Simulation summary

formula & system & method & remark & result \\
\hline
pristine AlN(10$\bar{1}$0) & surface Al atom (bonded to H and 3 N; level with the adsorbate-free surface's top heavy atom) beside intact adsorbed SiHCl3, adsorbed at an areal density of 1.08/nm² & r²SCAN ΔSCF on r²SCAN+rVV10 geometries & its lab check passed, but had no case like this; partly dissociated, with a bond stretched by over 18%; its calibration, in a metal, may not carry over; at best metastable, as a reacted form is lower & core-level Al 2p3/2 binding energy (from the vacuum level of the adsorbate-free surface, calibrated to one measured line) 78.72 eV \\
pristine Al(111) & surface Al atom (bonded to 3 Al, and to 3 F of the adsorbate; 1.2 Å above the adsorbate-free surface's top heavy atom) beside the adsorbed product of the step WF5* → WF4* + F* (earlier: WF6 dissociates at its bond to F), adsorbed at an areal density of 0.91/nm² & r²SCAN ΔSCF on r²SCAN+rVV10 geometries & its lab check passed, but had no case like this; not fully relaxed in its magnetic state; may be in another magnetic state; the product may have lower forms & core-level Al 2p3/2 binding energy (from the Fermi level, calibrated to one measured line) 74.58 eV; core-level Al 2p3/2 binding-energy shift (relative to the substrate's own line) 1.93 eV; initial-state part of the Al 2p3/2 shift (relative to the substrate's own line) 1.41 eV; final-state (screening) part of the Al 2p3/2 shift (relative to the substrate's own line) 0.52 eV \\